Relaxed structures from a DFT study of P at the coincidence interface of Ir(111) with N-terminated WC-type TaN(0001)

They can include metastable forms and reference structures, such as a clean host or a free molecule. Learned potentials proposed many of the starting structures, and made any amorphous part.

A periodic cell (Ir93N52PTa39), relaxed in r2SCAN with the first 42 atoms held:
185
Lattice="10.8748 0 0 -5.4374 9.4178 0 -0.4424 0.3898 22.8331" pbc="T T T"
Ta 2.518 2.429 19.241
Ta 5.437 3.144 19.211
Ta 8.373 3.817 19.227
Ta 0.431 4.548 19.25
Ta 3.359 5.335 19.235
Ta 6.307 6.026 19.199
Ta -1.634 6.714 19.235
Ta -3.7 8.926 19.242
Ta 7.546 0.942 19.285
Ta -0.363 1.655 19.287
Ta 1.271 7.481 19.29
Ta 4.24 8.224 19.278
Ta -0.823 9.672 19.267
N 5.052 4.891 20.339
N -2.933 5.482 20.339
N 4.171 2.059 20.404
N 7.041 2.669 20.366
N -0.926 3.288 20.415
N 2.119 4.188 20.413
N -0.013 6.172 20.416
N 3.01 7.044 20.401
N 6.004 7.678 20.366
N -2.02 8.349 20.378
N 9.274 0.473 20.512
N 1.413 1.151 20.454
N 0.789 9.212 20.477
Ir 5.238 0.463 22.201
Ir -0.283 5.341 22.249
Ir -0.427 0.524 22.306
Ir 2.227 0.54 22.324
Ir 7.886 0.484 22.339
Ir 3.841 2.701 22.312
Ir 6.597 2.845 22.31
Ir -1.568 2.986 22.341
Ir 2.414 5.045 22.276
Ir 5.122 5.132 22.324
Ir -3.023 5.276 22.327
Ir 3.671 7.456 22.255
Ir -4.503 7.576 22.338
Ir -1.763 7.695 22.265
Ir 1.035 7.58 22.386
Ir 1.052 2.857 22.463
Ir 6.933 4.041 1.647
Ir -1.25 8.754 1.636
Ir 0.114 1.693 1.708
Ir 2.856 1.652 1.697
Ir 5.598 1.657 1.651
Ir 8.31 1.708 1.671
Ir 1.484 4.049 1.686
Ir 4.218 3.992 1.657
Ir -1.232 4.09 1.674
Ir 2.836 6.348 1.656
Ir -2.614 6.416 1.657
Ir 0.102 6.413 1.671
Ir 5.532 6.364 1.658
Ir -4.003 8.735 1.678
Ir 1.5 8.75 1.671
Ir 4.2 8.729 1.673
Ir 1.482 0.899 3.901
Ir 4.213 0.889 3.864
Ir 6.925 0.896 3.868
Ir 9.636 0.911 3.886
Ir 2.851 3.228 3.869
Ir 5.565 3.24 3.871
Ir 0.112 3.259 3.873
Ir 8.269 3.26 3.872
Ir -1.255 5.621 3.886
Ir 1.487 5.587 3.885
Ir 4.197 5.582 3.873
Ir 6.906 5.604 3.871
Ir 5.547 7.946 3.891
Ir -2.595 7.966 3.874
Ir 0.131 7.968 3.884
Ir 2.849 7.95 3.858
Ir 0.125 0.113 6.082
Ir 2.84 0.12 6.083
Ir 5.568 0.114 6.091
Ir -1.261 2.467 6.113
Ir 1.466 2.465 6.107
Ir 4.197 2.465 6.105
Ir 6.909 2.47 6.107
Ir -2.614 4.831 6.108
Ir 0.118 4.804 6.062
Ir 2.828 4.806 6.101
Ir 5.56 4.803 6.106
Ir -3.952 7.176 6.093
Ir -1.243 7.183 6.084
Ir 1.499 7.162 6.059
Ir 4.208 7.154 6.089
Ir 2.866 9.518 6.06
Ir 0.124 6.36 8.223
Ir 1.507 8.741 8.213
Ir 0.054 1.693 8.315
Ir 2.818 1.717 8.321
Ir 8.229 1.655 8.316
Ir 1.411 4.041 8.333
Ir 4.175 3.998 8.333
Ir 6.903 4.026 8.334
Ir -1.283 4.062 8.298
Ir 2.867 6.312 8.29
Ir 5.588 6.343 8.325
Ir -2.548 6.436 8.344
Ir 4.227 8.695 8.292
Ir -3.948 8.774 8.293
Ir -1.232 8.809 8.287
Ir 5.557 1.694 8.351
P 0.74 7.631 10.074
Ir 5.658 7.921 10.447
Ir -2.533 8.142 10.44
Ir 9.542 0.788 10.466
Ir 1.389 0.958 10.459
Ir 4.159 1.143 10.499
Ir 7.956 3.064 10.527
Ir -0.163 3.29 10.479
Ir 2.61 3.36 10.518
Ir 4.418 5.388 10.507
Ir 7.112 5.63 10.52
Ir 2.969 7.709 10.489
Ir 6.747 0.487 10.597
Ir -0.854 6.169 10.66
N 4.253 1.918 12.315
N 7.144 2.684 12.295
N 2.143 4.074 12.317
N 5.024 4.81 12.299
N -2.901 5.542 12.322
N 9.292 0.524 12.424
N 1.281 1.161 12.422
N -0.723 3.338 12.376
N 0.047 6.272 12.406
N 2.882 7.081 12.377
N 5.857 7.787 12.413
N -2.12 8.42 12.386
N 0.886 9.183 12.409
Ta 7.551 0.981 13.5
Ta 2.572 2.407 13.483
Ta 5.475 3.138 13.477
Ta 8.411 3.851 13.476
Ta 0.473 4.581 13.498
Ta 3.372 5.33 13.457
Ta 6.288 6.022 13.466
Ta -1.644 6.733 13.513
Ta 4.18 8.201 13.518
Ta -3.721 8.915 13.545
Ta -0.811 9.645 13.496
Ta -0.373 1.695 13.555
Ta 1.251 7.484 13.571
N 5.048 4.831 14.948
N 9.221 0.474 15.012
N 1.293 1.201 15.008
N 4.21 1.927 14.968
N 7.141 2.642 14.964
N -0.805 3.363 14.994
N 2.13 4.104 14.966
N -2.896 5.527 14.96
N 0.027 6.255 15.008
N 2.955 6.999 14.994
N 5.881 7.71 14.992
N -2.06 8.437 14.997
N 0.849 9.18 15.008
Ta 7.554 0.954 16.396
Ta -0.387 1.678 16.406
Ta 2.539 2.412 16.374
Ta 5.462 3.131 16.351
Ta 8.393 3.845 16.364
Ta 0.445 4.575 16.379
Ta 3.371 5.308 16.36
Ta 6.301 6.025 16.352
Ta -1.642 6.747 16.377
Ta 1.279 7.479 16.406
Ta 4.208 8.201 16.394
Ta -3.732 8.926 16.388
Ta -0.809 9.655 16.385
N 5.035 4.829 17.735
N -2.899 5.534 17.741
N 9.237 0.467 17.816
N 1.293 1.201 17.783
N 4.205 1.932 17.767
N 7.131 2.629 17.761
N -0.813 3.356 17.776
N 2.108 4.106 17.763
N 0.029 6.263 17.789
N 2.944 7.002 17.786
N 5.888 7.72 17.763
N -2.049 8.448 17.77
N 0.861 9.171 17.816

A periodic cell (Ir92N52PTa39), relaxed in r2SCAN with the first 42 atoms held:
184
Lattice="10.8748 0 0 -5.4374 9.4178 0 -0.4424 0.3898 22.8331" pbc="T T T"
Ta 2.518 2.429 19.241
Ta 5.437 3.144 19.211
Ta 8.373 3.817 19.227
Ta 0.431 4.548 19.25
Ta 3.359 5.335 19.235
Ta 6.307 6.026 19.199
Ta -1.634 6.714 19.235
Ta -3.7 8.926 19.242
Ta 7.546 0.942 19.285
Ta -0.363 1.655 19.287
Ta 1.271 7.481 19.29
Ta 4.24 8.224 19.278
Ta -0.823 9.672 19.267
N 5.052 4.891 20.339
N -2.933 5.482 20.339
N 4.171 2.059 20.404
N 7.041 2.669 20.366
N -0.926 3.288 20.415
N 2.119 4.188 20.413
N -0.013 6.172 20.416
N 3.01 7.044 20.401
N 6.004 7.678 20.366
N -2.02 8.349 20.378
N 9.274 0.473 20.512
N 1.413 1.151 20.454
N 0.789 9.212 20.477
Ir 5.238 0.463 22.201
Ir -0.283 5.341 22.249
Ir -0.427 0.524 22.306
Ir 2.227 0.54 22.324
Ir 7.886 0.484 22.339
Ir 3.841 2.701 22.312
Ir 6.597 2.845 22.31
Ir -1.568 2.986 22.341
Ir 2.414 5.045 22.276
Ir 5.122 5.132 22.324
Ir -3.023 5.276 22.327
Ir 3.671 7.456 22.255
Ir -4.503 7.576 22.338
Ir -1.763 7.695 22.265
Ir 1.035 7.58 22.386
Ir 1.052 2.857 22.463
Ir -1.244 8.751 1.642
Ir 0.119 1.692 1.718
Ir 2.862 1.651 1.71
Ir 5.604 1.657 1.659
Ir 8.314 1.709 1.679
Ir 1.489 4.047 1.702
Ir 4.227 3.992 1.668
Ir 6.941 4.036 1.655
Ir -1.227 4.087 1.685
Ir 2.84 6.347 1.666
Ir -2.611 6.41 1.665
Ir 0.108 6.411 1.679
Ir 5.54 6.36 1.665
Ir -3.998 8.734 1.688
Ir 1.504 8.748 1.678
Ir 4.203 8.727 1.684
Ir 1.489 0.899 3.918
Ir 4.226 0.881 3.87
Ir 6.933 0.888 3.881
Ir 9.638 0.898 3.904
Ir 2.856 3.229 3.88
Ir 5.566 3.232 3.901
Ir 0.125 3.265 3.901
Ir 8.281 3.252 3.897
Ir -1.24 5.617 3.897
Ir 1.497 5.59 3.907
Ir 4.2 5.581 3.888
Ir 6.913 5.604 3.898
Ir 2.855 7.949 3.877
Ir 5.55 7.946 3.896
Ir -2.581 7.962 3.882
Ir 0.146 7.962 3.907
Ir 0.137 0.114 6.099
Ir 2.864 0.111 6.094
Ir -1.244 2.474 6.119
Ir 1.481 2.466 6.126
Ir 4.21 2.457 6.129
Ir 6.925 2.457 6.125
Ir -2.602 4.824 6.112
Ir 0.125 4.821 6.128
Ir 2.839 4.806 6.133
Ir 5.563 4.798 6.119
Ir -3.942 7.171 6.096
Ir -1.221 7.176 6.106
Ir 1.495 7.164 6.118
Ir 4.212 7.153 6.103
Ir 0.15 9.516 6.123
Ir 2.855 9.508 6.118
Ir 0.124 1.669 8.321
Ir 2.846 1.681 8.316
Ir 8.259 1.657 8.335
Ir 6.907 4.022 8.341
Ir -1.291 4.081 8.335
Ir 5.592 6.338 8.324
Ir -2.536 6.44 8.332
Ir 0.158 6.393 8.326
Ir -3.925 8.747 8.275
Ir 4.247 8.692 8.296
Ir -1.185 8.78 8.324
Ir 5.596 1.662 8.356
Ir 1.447 4.035 8.362
Ir 4.192 3.984 8.363
Ir 2.85 6.325 8.36
Ir 1.513 8.661 8.377
Ir 5.668 7.946 10.435
Ir -2.498 8.117 10.433
Ir 9.606 0.778 10.453
Ir 4.23 1.035 10.498
Ir 7.978 3.095 10.543
Ir 2.633 3.249 10.537
Ir -0.174 3.305 10.498
Ir 4.401 5.405 10.512
Ir 7.136 5.648 10.526
Ir -0.997 5.925 10.527
Ir 3.007 7.775 10.483
Ir 6.868 0.64 10.564
P 1.087 1.325 10.708
N -0.009 6.282 12.239
N 4.224 1.928 12.279
N 7.13 2.687 12.293
N 2.14 4.054 12.308
N 5.014 4.813 12.298
N -2.95 5.551 12.345
N 2.904 7.076 12.315
N 0.889 9.211 12.283
N 9.302 0.543 12.42
N 1.261 1.151 12.392
N -0.739 3.293 12.399
N 5.868 7.808 12.406
N -2.166 8.431 12.353
Ta 4.618 0.231 13.441
Ta 0.451 4.606 13.437
Ta 3.349 5.334 13.442
Ta 1.232 7.493 13.442
Ta 7.546 0.979 13.481
Ta 2.561 2.416 13.497
Ta 5.457 3.135 13.466
Ta 8.397 3.852 13.48
Ta 6.257 6.031 13.467
Ta -1.657 6.737 13.462
Ta 4.18 8.216 13.515
Ta -0.388 1.694 13.607
Ta -3.741 8.927 13.57
N 2.118 4.116 14.948
N 5.036 4.835 14.945
N 0.019 6.266 14.943
N 9.209 0.475 15.011
N 1.293 1.208 15.011
N 4.207 1.926 14.952
N 7.13 2.645 14.958
N -0.819 3.376 14.997
N -2.902 5.532 14.957
N 2.936 7.005 14.964
N 5.865 7.715 14.992
N -2.061 8.435 14.973
N 0.843 9.17 14.954
Ta 5.456 3.132 16.345
Ta 3.361 5.314 16.35
Ta 7.545 0.953 16.384
Ta -0.392 1.683 16.415
Ta 2.534 2.415 16.372
Ta 8.387 3.85 16.363
Ta 0.439 4.582 16.359
Ta 6.294 6.028 16.351
Ta -1.646 6.749 16.355
Ta 1.272 7.48 16.363
Ta 4.197 8.203 16.389
Ta -3.735 8.927 16.389
Ta -0.813 9.652 16.363
N 5.028 4.83 17.732
N -2.9 5.538 17.738
N 9.23 0.468 17.816
N 1.292 1.202 17.785
N 4.203 1.93 17.762
N 7.126 2.628 17.758
N -0.815 3.363 17.775
N 2.101 4.109 17.757
N 0.027 6.267 17.772
N 2.934 7.003 17.775
N 5.884 7.721 17.762
N -2.049 8.448 17.762
N 0.856 9.168 17.802

A slab (Ir93N52PTa39), relaxed in r2SCAN with the first 42 atoms held:
185
Lattice="10.8748 0 0 -5.4374 9.4178 0 0 0 33.91" pbc="T T F"
Ta 2.518 2.429 13.333
Ta 5.437 3.144 13.303
Ta 8.373 3.817 13.319
Ta 0.431 4.548 13.342
Ta 3.359 5.335 13.327
Ta 6.307 6.026 13.291
Ta -1.634 6.714 13.327
Ta -3.7 8.926 13.334
Ta 4.614 0.254 13.359
Ta 7.546 0.942 13.377
Ta -0.363 1.655 13.379
Ta 1.271 7.481 13.382
Ta 4.24 8.224 13.37
N 5.052 4.891 14.431
N -2.933 5.482 14.431
N 1.413 1.151 14.546
N 4.171 2.059 14.496
N 7.041 2.669 14.458
N -0.926 3.288 14.507
N 2.119 4.188 14.505
N -0.013 6.172 14.508
N 3.01 7.044 14.493
N 6.004 7.678 14.458
N -2.02 8.349 14.47
N 9.274 0.473 14.604
N 0.789 9.212 14.569
Ir 5.238 0.463 16.293
Ir -0.283 5.341 16.341
Ir 3.671 7.456 16.347
Ir 2.227 0.54 16.417
Ir 7.886 0.484 16.431
Ir 10.448 0.524 16.398
Ir 3.841 2.701 16.404
Ir 6.597 2.845 16.402
Ir -1.568 2.986 16.433
Ir 2.414 5.045 16.368
Ir 5.122 5.132 16.416
Ir -3.023 5.276 16.419
Ir 6.372 7.576 16.43
Ir -1.763 7.695 16.357
Ir 1.035 7.58 16.478
Ir 1.052 2.857 16.555
N 9.226 0.483 6.527
N 1.279 1.205 6.517
N 4.205 1.928 6.51
N 7.135 2.653 6.512
N -0.811 3.378 6.517
N 2.118 4.103 6.511
N 5.044 4.825 6.499
N -2.903 5.549 6.502
N 0.025 6.276 6.518
N 2.954 7.001 6.521
N 5.879 7.722 6.51
N -2.07 8.447 6.513
N 0.858 9.174 6.527
Ta 4.619 0.231 7.511
Ta 7.551 0.958 7.52
Ta -0.394 1.684 7.52
Ta 2.531 2.405 7.506
Ta 5.458 3.126 7.494
Ta 8.393 3.853 7.498
Ta 0.45 4.579 7.508
Ta 3.373 5.303 7.5
Ta 6.297 6.027 7.486
Ta -1.646 6.752 7.499
Ta 1.284 7.479 7.519
Ta 4.206 8.209 7.516
Ta -3.746 8.929 7.505
N 9.227 0.471 9.108
N 1.277 1.196 9.098
N 4.204 1.915 9.088
N 7.136 2.632 9.09
N -0.809 3.36 9.096
N 2.112 4.094 9.09
N 5.038 4.82 9.076
N -2.897 5.538 9.078
N 0.032 6.268 9.096
N 2.949 7.003 9.1
N 5.878 7.726 9.088
N -2.06 8.442 9.091
N 0.866 9.162 9.107
Ta 5.459 3.126 10.446
Ta 6.299 6.028 10.439
Ta 4.627 0.231 10.468
Ta 7.555 0.95 10.48
Ta -0.391 1.675 10.481
Ta 2.531 2.406 10.462
Ta 8.392 3.844 10.452
Ta 0.442 4.574 10.464
Ta 3.365 5.307 10.454
Ta -1.644 6.749 10.454
Ta 1.28 7.477 10.481
Ta 4.209 8.203 10.474
Ta -3.735 8.926 10.46
N 5.034 4.828 11.832
N -2.899 5.535 11.834
N 9.237 0.465 11.908
N 1.288 1.196 11.873
N 4.203 1.928 11.863
N 7.131 2.625 11.857
N -0.815 3.352 11.87
N 2.103 4.104 11.861
N 0.027 6.265 11.88
N 2.942 7.003 11.88
N 5.889 7.721 11.853
N -2.052 8.447 11.861
N 0.861 9.167 11.909
Ir 2.42 2.054 18.638
Ir 5.155 2.054 18.586
Ir 7.866 2.093 18.606
Ir 1.045 4.444 18.623
Ir 3.783 4.392 18.595
Ir 6.495 4.43 18.583
Ir -1.671 4.476 18.61
Ir 2.399 6.746 18.59
Ir -3.054 6.806 18.592
Ir -0.34 6.808 18.603
Ir 5.098 6.755 18.593
Ir -4.44 9.13 18.622
Ir 1.052 9.144 18.601
Ir 3.756 9.121 18.612
Ir -1.696 9.151 18.571
Ir -0.324 2.086 18.653
Ir 1.043 1.294 20.848
Ir 3.766 1.278 20.81
Ir 6.476 1.281 20.814
Ir 9.191 1.289 20.831
Ir 2.405 3.636 20.811
Ir 5.126 3.634 20.818
Ir 7.841 3.644 20.811
Ir -0.315 3.661 20.834
Ir -1.681 6.01 20.828
Ir 1.043 5.998 20.828
Ir 3.754 5.992 20.813
Ir 6.475 5.999 20.814
Ir 2.392 8.349 20.81
Ir -3.036 8.354 20.826
Ir -0.318 8.356 20.832
Ir 5.102 8.351 20.824
Ir 5.125 0.5 23.045
Ir 7.838 0.497 23.046
Ir 3.764 2.862 23.04
Ir 6.475 2.862 23.036
Ir 2.392 5.222 23.039
Ir 5.116 5.208 23.048
Ir 7.83 5.223 23.035
Ir 3.756 7.561 23.031
Ir 6.477 7.562 23.045
Ir 2.407 0.515 23.059
Ir 10.554 0.494 23.07
Ir 1.051 2.867 23.065
Ir 9.188 2.86 23.055
Ir -0.321 5.21 23.06
Ir -1.688 7.58 23.064
Ir 1.036 7.568 23.067
Ir -0.309 2.08 25.233
Ir 7.826 2.07 25.242
Ir -1.669 4.422 25.228
Ir -3.02 6.796 25.24
Ir 5.099 6.775 25.229
Ir 3.762 9.142 25.23
Ir -4.397 9.164 25.243
Ir 2.405 2.095 25.259
Ir 5.12 2.076 25.267
Ir 3.76 4.423 25.262
Ir 6.449 4.405 25.264
Ir 1.034 4.461 25.294
Ir -0.32 6.783 25.285
Ir 2.345 6.779 25.28
Ir -1.646 9.12 25.29
Ir 1.01 9.095 25.291
Ir 3.821 1.303 27.376
Ir 6.426 1.28 27.382
Ir 7.8 3.627 27.375
Ir -0.351 3.711 27.446
Ir 2.47 3.691 27.38
Ir -1.809 5.923 27.378
Ir 3.722 5.958 27.372
Ir 6.458 6.027 27.379
Ir -3.088 8.321 27.392
Ir 5.119 8.309 27.41
Ir 2.5 8.399 27.383
Ir 1.151 1.262 27.508
Ir 9.138 1.269 27.517
P -0.27 2.121 29.078

A slab (Ir93N52PTa39), relaxed in r2SCAN with the first 42 atoms held:
185
Lattice="10.8748 0 0 -5.4374 9.4178 0 0 0 33.91" pbc="T T F"
Ta 2.518 2.429 13.333
Ta 5.437 3.144 13.303
Ta 8.373 3.817 13.319
Ta 0.431 4.548 13.342
Ta 3.359 5.335 13.327
Ta 6.307 6.026 13.291
Ta -1.634 6.714 13.327
Ta -3.7 8.926 13.334
Ta 4.614 0.254 13.359
Ta 7.546 0.942 13.377
Ta -0.363 1.655 13.379
Ta 1.271 7.481 13.382
Ta 4.24 8.224 13.37
N 5.052 4.891 14.431
N -2.933 5.482 14.431
N 1.413 1.151 14.546
N 4.171 2.059 14.496
N 7.041 2.669 14.458
N -0.926 3.288 14.507
N 2.119 4.188 14.505
N -0.013 6.172 14.508
N 3.01 7.044 14.493
N 6.004 7.678 14.458
N -2.02 8.349 14.47
N 9.274 0.473 14.604
N 0.789 9.212 14.569
Ir 5.238 0.463 16.293
Ir -0.283 5.341 16.341
Ir 3.671 7.456 16.347
Ir 2.227 0.54 16.417
Ir 7.886 0.484 16.431
Ir 10.448 0.524 16.398
Ir 3.841 2.701 16.404
Ir 6.597 2.845 16.402
Ir -1.568 2.986 16.433
Ir 2.414 5.045 16.368
Ir 5.122 5.132 16.416
Ir -3.023 5.276 16.419
Ir 6.372 7.576 16.43
Ir -1.763 7.695 16.357
Ir 1.035 7.58 16.478
Ir 1.052 2.857 16.555
N 9.226 0.483 6.527
N 1.279 1.205 6.517
N 4.205 1.928 6.51
N 7.135 2.653 6.512
N -0.811 3.379 6.517
N 2.118 4.103 6.511
N 5.044 4.825 6.499
N -2.903 5.55 6.502
N 0.025 6.276 6.518
N 2.954 7.001 6.521
N 5.879 7.723 6.51
N -2.07 8.447 6.513
N 0.858 9.174 6.527
Ta 4.619 0.231 7.511
Ta 7.551 0.958 7.52
Ta -0.394 1.684 7.52
Ta 2.531 2.405 7.506
Ta 5.458 3.126 7.494
Ta 8.393 3.853 7.498
Ta 0.45 4.579 7.508
Ta 3.373 5.303 7.5
Ta 6.297 6.027 7.487
Ta -1.647 6.752 7.499
Ta 1.284 7.479 7.519
Ta 4.206 8.209 7.516
Ta -3.747 8.929 7.505
N 9.227 0.471 9.108
N 1.276 1.196 9.098
N 4.204 1.915 9.088
N 7.136 2.632 9.09
N -0.809 3.36 9.096
N 2.111 4.094 9.09
N 5.038 4.82 9.076
N -2.897 5.538 9.078
N 0.032 6.268 9.096
N 2.949 7.003 9.1
N 5.878 7.726 9.088
N -2.06 8.442 9.091
N 0.866 9.162 9.107
Ta 5.459 3.126 10.446
Ta 6.299 6.028 10.439
Ta 4.627 0.231 10.468
Ta 7.555 0.95 10.48
Ta -0.391 1.675 10.481
Ta 2.531 2.406 10.462
Ta 8.392 3.844 10.452
Ta 0.442 4.574 10.465
Ta 3.365 5.307 10.454
Ta -1.644 6.749 10.454
Ta 1.28 7.477 10.481
Ta 4.209 8.203 10.474
Ta -3.735 8.926 10.46
N 5.034 4.828 11.832
N -2.899 5.535 11.835
N 9.237 0.465 11.908
N 1.288 1.197 11.873
N 4.203 1.928 11.864
N 7.131 2.625 11.857
N -0.815 3.352 11.87
N 2.103 4.104 11.86
N 0.028 6.265 11.88
N 2.942 7.003 11.88
N 5.889 7.721 11.854
N -2.052 8.447 11.861
N 0.861 9.167 11.909
Ir 2.421 2.053 18.636
Ir 5.157 2.055 18.588
Ir 7.869 2.093 18.606
Ir 1.048 4.443 18.621
Ir 3.787 4.392 18.595
Ir 6.493 4.428 18.583
Ir -1.672 4.474 18.609
Ir 2.401 6.745 18.59
Ir -3.054 6.804 18.59
Ir -0.338 6.806 18.605
Ir 5.099 6.756 18.591
Ir -4.439 9.129 18.624
Ir 1.053 9.145 18.602
Ir 3.757 9.119 18.612
Ir -1.694 9.151 18.57
Ir -0.322 2.086 18.655
Ir 1.045 1.29 20.849
Ir 3.766 1.274 20.807
Ir 6.482 1.277 20.813
Ir 9.196 1.284 20.834
Ir 2.407 3.635 20.809
Ir 5.127 3.635 20.827
Ir 7.845 3.644 20.812
Ir -0.313 3.66 20.833
Ir -1.68 6.008 20.827
Ir 1.047 5.996 20.826
Ir 3.756 5.992 20.811
Ir 6.478 6 20.811
Ir -3.034 8.35 20.825
Ir 2.396 8.348 20.809
Ir 5.105 8.348 20.83
Ir -0.316 8.354 20.83
Ir 5.129 0.497 23.041
Ir 7.841 0.494 23.049
Ir 3.773 2.863 23.029
Ir 6.475 2.863 23.028
Ir 2.392 5.216 23.041
Ir 5.121 5.198 23.026
Ir 7.839 5.216 23.047
Ir 3.76 7.559 23.039
Ir 2.412 0.512 23.062
Ir 10.559 0.497 23.081
Ir 1.051 2.86 23.067
Ir 9.196 2.856 23.058
Ir -0.316 5.207 23.058
Ir -1.683 7.578 23.061
Ir 1.039 7.567 23.064
Ir 6.483 7.561 23.055
Ir 2.429 2.087 25.23
Ir 7.81 2.067 25.215
Ir -1.661 4.424 25.233
Ir -3.026 6.798 25.239
Ir 5.104 6.755 25.212
Ir 3.771 9.136 25.243
Ir -0.304 2.061 25.257
Ir 5.122 2.079 25.277
Ir 3.769 4.424 25.276
Ir 6.447 4.406 25.278
Ir 1.04 4.468 25.282
Ir -0.313 6.785 25.283
Ir 2.357 6.779 25.279
Ir -1.64 9.119 25.286
Ir 1.018 9.098 25.287
Ir -4.395 9.153 25.258
Ir 3.791 1.273 27.37
Ir 6.452 1.265 27.373
Ir 7.866 3.61 27.376
Ir -0.331 3.672 27.393
Ir 2.403 3.676 27.367
Ir -1.797 5.927 27.373
Ir 3.726 5.976 27.371
Ir 6.465 6.035 27.376
Ir -3.02 8.321 27.395
Ir 2.47 8.387 27.379
Ir 1.1 1.317 27.524
Ir 9.174 1.315 27.514
Ir 5.13 8.314 27.512
P 10.576 0.513 29.156

A slab (Ir92N52PTa39), relaxed in r2SCAN with the first 42 atoms held:
184
Lattice="10.8748 0 0 -5.4374 9.4178 0 0 0 33.91" pbc="T T F"
Ta 2.518 2.429 13.333
Ta 5.437 3.144 13.303
Ta 8.373 3.817 13.319
Ta 0.431 4.548 13.342
Ta 3.359 5.335 13.327
Ta 6.307 6.026 13.291
Ta -1.634 6.714 13.327
Ta -3.7 8.926 13.334
Ta 4.614 0.254 13.359
Ta 7.546 0.942 13.377
Ta -0.363 1.655 13.379
Ta 1.271 7.481 13.382
Ta 4.24 8.224 13.37
N 5.052 4.891 14.431
N -2.933 5.482 14.431
N 1.413 1.151 14.546
N 4.171 2.059 14.496
N 7.041 2.669 14.458
N -0.926 3.288 14.507
N 2.119 4.188 14.505
N -0.013 6.172 14.508
N 3.01 7.044 14.493
N 6.004 7.678 14.458
N -2.02 8.349 14.47
N 9.274 0.473 14.604
N 0.789 9.212 14.569
Ir 5.238 0.463 16.293
Ir -0.283 5.341 16.341
Ir 3.671 7.456 16.347
Ir 2.227 0.54 16.417
Ir 7.886 0.484 16.431
Ir 10.448 0.524 16.398
Ir 3.841 2.701 16.404
Ir 6.597 2.845 16.402
Ir -1.568 2.986 16.433
Ir 2.414 5.045 16.368
Ir 5.122 5.132 16.416
Ir -3.023 5.276 16.419
Ir 6.372 7.576 16.43
Ir -1.763 7.695 16.357
Ir 1.035 7.58 16.478
Ir 1.052 2.857 16.555
N 9.226 0.483 6.527
N 1.279 1.205 6.517
N 4.205 1.928 6.51
N 7.135 2.653 6.512
N -0.811 3.379 6.517
N 2.118 4.103 6.511
N 5.044 4.825 6.499
N -2.903 5.549 6.502
N 0.025 6.276 6.518
N 2.954 7.001 6.521
N 5.879 7.722 6.51
N -2.07 8.447 6.513
N 0.858 9.174 6.527
Ta 4.619 0.231 7.51
Ta 7.551 0.957 7.52
Ta -0.394 1.684 7.52
Ta 2.531 2.405 7.506
Ta 5.459 3.126 7.494
Ta 8.393 3.853 7.498
Ta 0.449 4.579 7.508
Ta 3.373 5.303 7.5
Ta 6.297 6.027 7.487
Ta -1.647 6.752 7.499
Ta 1.284 7.479 7.519
Ta 4.206 8.209 7.517
Ta -3.747 8.929 7.505
N 9.227 0.471 9.108
N 1.277 1.196 9.098
N 4.204 1.915 9.088
N 7.136 2.632 9.09
N -0.809 3.36 9.096
N 2.111 4.094 9.09
N 5.038 4.82 9.076
N -2.897 5.538 9.078
N 0.032 6.268 9.096
N 2.949 7.003 9.1
N 5.878 7.726 9.088
N -2.06 8.442 9.091
N 0.866 9.162 9.107
Ta 5.459 3.126 10.446
Ta 6.299 6.028 10.439
Ta 4.627 0.231 10.468
Ta 7.555 0.95 10.481
Ta -0.391 1.675 10.481
Ta 2.531 2.406 10.462
Ta 8.392 3.844 10.452
Ta 0.442 4.574 10.464
Ta 3.365 5.307 10.454
Ta -1.644 6.749 10.454
Ta 1.28 7.477 10.481
Ta 4.209 8.203 10.474
Ta -3.735 8.926 10.46
N 5.034 4.829 11.832
N -2.899 5.535 11.835
N 9.237 0.465 11.908
N 1.288 1.196 11.873
N 4.203 1.928 11.863
N 7.131 2.625 11.857
N -0.815 3.352 11.87
N 2.102 4.104 11.86
N 0.027 6.265 11.88
N 2.942 7.003 11.881
N 5.889 7.721 11.854
N -2.052 8.447 11.861
N 0.861 9.168 11.909
Ir 2.424 2.053 18.636
Ir 5.157 2.052 18.585
Ir 7.867 2.093 18.604
Ir 1.046 4.442 18.622
Ir 3.784 4.391 18.592
Ir 6.496 4.429 18.58
Ir -1.67 4.474 18.61
Ir 2.403 6.745 18.592
Ir -3.052 6.804 18.59
Ir -0.34 6.805 18.604
Ir 5.1 6.753 18.591
Ir -4.441 9.128 18.622
Ir -1.696 9.149 18.571
Ir 1.055 9.143 18.604
Ir 3.759 9.122 18.62
Ir -0.323 2.084 18.654
Ir 1.046 1.287 20.841
Ir 3.77 1.276 20.808
Ir 6.477 1.279 20.814
Ir 9.193 1.29 20.834
Ir 2.413 3.633 20.81
Ir 5.131 3.634 20.815
Ir 7.842 3.646 20.816
Ir -0.309 3.661 20.832
Ir -1.677 6.006 20.834
Ir 1.049 5.994 20.826
Ir 3.758 5.984 20.811
Ir 6.481 5.992 20.815
Ir -3.03 8.348 20.824
Ir 2.387 8.342 20.822
Ir 5.107 8.341 20.828
Ir -0.317 8.352 20.83
Ir 2.41 0.508 23.05
Ir 5.13 0.496 23.045
Ir 7.842 0.497 23.047
Ir 9.199 2.845 23.039
Ir 3.77 2.859 23.041
Ir 6.484 2.86 23.043
Ir 2.395 5.214 23.045
Ir 5.125 5.203 23.041
Ir 7.839 5.213 23.047
Ir 3.765 7.557 23.037
Ir 6.474 7.565 23.033
Ir 10.565 0.498 23.079
Ir 1.052 2.855 23.055
Ir -0.319 5.201 23.06
Ir -1.689 7.575 23.064
Ir 1.045 7.568 23.066
Ir -0.308 2.08 25.232
Ir 2.429 2.081 25.239
Ir 7.824 2.069 25.236
Ir -0.293 6.792 25.245
Ir 5.113 6.761 25.231
Ir -4.375 9.13 25.233
Ir 3.758 9.126 25.227
Ir 5.129 2.073 25.27
Ir 3.77 4.427 25.266
Ir 6.466 4.413 25.286
Ir -1.654 4.455 25.261
Ir 1.045 4.469 25.282
Ir -2.995 6.781 25.27
Ir 2.357 6.778 25.278
Ir -1.632 9.112 25.286
Ir 1.019 9.096 25.289
P -2.098 5.779 27.347
Ir 1.076 1.299 27.415
Ir 3.816 1.295 27.376
Ir 6.425 1.266 27.388
Ir 9.183 1.291 27.416
Ir -0.268 3.519 27.407
Ir 7.871 3.574 27.397
Ir 2.445 3.675 27.373
Ir 3.707 5.948 27.385
Ir 6.416 6.044 27.396
Ir 5.113 8.328 27.415
Ir -3.119 8.434 27.413
Ir 2.503 8.406 27.38
